Computed values

When MoVS2Se2 (space group P3m1) is calculated with r2SCAN+D3(BJ), the ΔEf is -0.94 eV per atom.
When LiGaSi (space group P63/mmc) is calculated with rSCAN, the ΔEf is -0.08 eV per atom.
We ran LDA on Ga4PAs2Sb (space group I-42m) (remark: doubtful: it includes the strain energy of another functional's geometry) and found that its ΔEf is -0.27 eV per atom.
We ran PBEsol on TaMoN2 (space group P-6) and found that its ΔEf is -0.90 eV per atom.
When KCu4P3 (space group R-3m) is calculated with TPSS (remark: doubtful: it includes the strain energy of another functional's geometry), the ΔEf is -0.05 eV per atom.
When W2Sn2SSe7 (space group P3m1) is calculated with LAK (remark: doubtful: it includes the strain energy of another functional's geometry), the ΔEf is -0.16 eV per atom.
We ran r2SCAN+rVV10+SOC on NbRh2Al (space group P4/mmm) and found that its ΔEf is -0.83 eV per atom.
When CsNaLi2Sn2S4 (space group Cm) is calculated with PBEsol, the ΔEf is -0.92 eV per atom.
When Al2SiSe (space group I-42d) is calculated with AM05 (remark: doubtful: it includes the strain energy of another functional's geometry), the ΔEf is -0.21 eV per atom.
When MgZnZr6O2 (space group Fm-3m) is calculated with MACE-MPA-0 (machine-learned potential), the ΔEf is -1.14 eV per atom.
We ran SCAN+rVV10 on Sn3Se2I2 (space group C2/m) (remark: doubtful: it includes the strain energy of another functional's geometry) and found that its ΔEf is -0.51 eV per atom.
We ran HSE06 on SrZn2Al2 (space group P4/mmm) and found that its ΔEf is -0.24 eV per atom.